Simulation summary

## In4AsP3 (space group P-43m), interstitial Ar, an ordered alloy
DD-RSH-CAM results
remark: the carriers may be the host's own; a lower state may be missing; this method missed its lab check
(+2/0) defect level above the top of the valence band: 0.31 eV
(+2/0) defect level below the bottom of the conduction band: 0.87 eV

## HfSiO4 (space group I41/amd), interstitial W
G0W0 from r²SCAN + r²SCAN relaxation energies results
remark: a lower state may be missing; spin-orbit coupling matters here, and is left out; less sure for a partly filled d or f shell; an unsure finite-size correction; a charge may not be stable; the host's gap may be too narrow; not converged with the cell's size; not checked against measurements
(+5/+4) defect level above the top of the valence band: 2.90 eV

## B-niobium(V) oxide (space group C2/c, no. 15), interstitial Pt
r²SCAN with HSE06 band edges results
remark: a lower state may be missing; spin-orbit coupling matters here, and is left out; less sure for a partly filled d or f shell; an unsure finite-size correction; the host's gap is unsure
(+4/+2) defect level above the top of the valence band: 2.57 eV
(+4/+2) defect level below the bottom of the conduction band: 1.49 eV

## Al7BN8 (space group Cm, no. 8), Mn-on-Al substitution, chemically ordered alloy, 4b site, 4 N neighbors, mean bond length 1.90 Å
DD-RSH-CAM results
remark: less sure for a partly filled d or f shell; a charge may not be stable; the carriers may be the host's own; this method missed its lab check
(-1/-2) defect level above the top of the valence band: 5.61 eV
(-1/-2) defect level below the bottom of the conduction band: 0.28 eV

## ordered Mg0.75Cd0.25Te (space group P-43m, no. 215), Sb-on-Mg substitution, chemically ordered alloy
G0W0 from r²SCAN + r²SCAN+rVV10 relaxation energies results
remark: spin-orbit coupling matters here, and is left out; the host's gap may be too narrow; not converged with the cell's size; not checked against measurements
(+1/0) defect level above the top of the valence band: 2.07 eV
(0/-1) defect level above the top of the valence band: 2.54 eV

## ordered GeSe0.25S0.75 (space group P-1, no. 2), C-on-S substitution, alloy with ordered site occupancy, 2i crystallographic site with 3 adjacent germanium atoms, 2.43 Å away on average
r²SCAN+rVV10 with HSE06 band edges results
(0/-1) defect level above the top of the valence band: 0.19 eV
(0/-1) defect level below the bottom of the conduction band: 1.43 eV
(-1/-2) defect level above the top of the valence band: 0.46 eV
(-1/-2) defect level below the bottom of the conduction band: 1.16 eV

## beta-gallium(III) oxide (space group C2/m, no. 12), Li-vacancy pair (Li_Ga–V_O), CN(Ga site) = 6 O at 2.00 Å on average, CN(O site) = 3 Ga at 1.87 Å on average, total moment 1 μ_B in the -1 charge state and 0 μ_B in the -2 charge state, using the metastable structure of the -1 charge state
DD-r²SCAN results
remark: one charge is never the lowest (negative U)
(-1/-2) defect level above the top of the valence band: 3.37 eV
(-1/-2) defect level below the bottom of the conduction band: 2.17 eV

## ferroelectric strontium bismuth tantalate, Gd-on-Sr substitution
HSE06 + a hydrogenic model with r²SCAN's band mass results
remark: the host's gap is unsure; this method missed its lab check; 4f levels left out
(+1/0) defect level above the top of the valence band: 3.76 eV
(+1/0) defect level below the bottom of the conduction band: 0.00 eV